DFT results

orthorhombic KB3H8 (Cmcm) was studied in r2SCAN, where its m_e* equals 1.20 m₀.
Within r2SCAN+rVV10, orthorhombic HgGdRbSe3 (Cmcm) is found to have a m_e* of 0.28 m₀.
Within r2SCAN+rVV10, monoclinic HgAgBr2Cl (P21/m) is found to have a valence band DOS mass of 2.6 m₀, an effective density of states in the valence band at 300 K of 1e+20 cm⁻³ and a splitting of the top two valence bands of 0.17 eV.
Within r2SCAN+U, CrVO3 (P1) is found to have an energy above hull (E_hull) of 5 meV per atom and a calculated density of 5.05 g cm⁻³.
cubic Ni4Ca3Ge4 (I-43m) was studied in r2SCAN, where its shear modulus μ equals 44.0 GPa, its elastic modulus equals 114 GPa, its negative ratio of transverse to axial strain equals 0.30, its calculated density equals 5.53 g cm⁻³, its inverse volume compressibility equals 95.7 GPa and its universal anisotropic index equals 0.03.
monoclinic SnPt2Ni8 (C2/m) was studied in r2SCAN, where its Pt local moment equals 0.29 Bohr magnetons.
Within r2SCAN, monoclinic InPdTi2 (P21/m) is found to have a shear modulus μ of 36.5 GPa, an elastic modulus of 99.8 GPa, a negative ratio of transverse to axial strain of 0.37, a calculated density of 7.59 g cm⁻³, an inverse volume compressibility of 126 GPa and a universal anisotropic index of 4.0.
K2NaScO3 (Cmme) was studied in r2SCAN, where its volume per atom equals 17.8 Å3/atom.
cubic NiCoSc2 (Fm-3m) was studied in r2SCAN, where its bulk modulus B equals 106 GPa.
Within r2SCAN, rhombohedral Zn15Pt2Ca2 (R-3m) is found to have a ⟨V_Bader⟩(Ca) of 13.8 Å³, a ⟨V_Bader⟩(Pt) of 21.4 Å³ and a ⟨V_Bader⟩(Zn) of 15.3 Å³.
Within r2SCAN, orthorhombic PaCsTeO6 (Imma) is found to have a tellurium electric field gradient (V_zz) of 12.0 ×10²¹ V/m² and an EFG asymmetry parameter η at the Te site of 0.13.
orthorhombic C8H4BrNO3 (Pna21) was studied in r2SCAN+rVV10 shifted to the HSE06 gap, where its refractive index extrapolated to infinite wavelength equals 1.86, its optical permittivity ε_opt equals 3.48, its index of refraction n for 589 nm light equals 1.93, its optical anisotropy Δn in the long-wavelength limit equals 0.024, its optical birefringence at 589 nm equals 0.019 and its Abbe value equals 16.
Within r2SCAN+rVV10, antiperovskite SnSr3O is found to have a Sr–O nearest-neighbor distance of 2.56 angstrom and a Sr–Sn nearest-neighbor distance of 3.62 angstrom.
TiFeSb (Pnma) was studied in r2SCAN, where its volume per atom equals 17.1 Å3/atom.
tetragonal FeAgCa2O3Se (P4/nmm) was studied in r2SCAN shifted to the HSE06 gap, where its theoretical absorption edge offset above E_g equals 0.17 eV, its threshold energy for direct absorption of 10 per micrometer equals 2.82 eV, its α_dir(589 nm) equals 0.00 per μm and its photovoltaic efficiency limit of a 0.5 μm film from direct optical transitions equals 13.3 %.
Within r2SCAN+rVV10, Ba6Bi3P (P21/c) is found to have a ⟨V_Bader⟩(Ba) of 35.1 Å³, a ⟨V_Bader⟩(Bi) of 69.1 Å³ and a ⟨V_Bader⟩(P) of 45.6 Å³.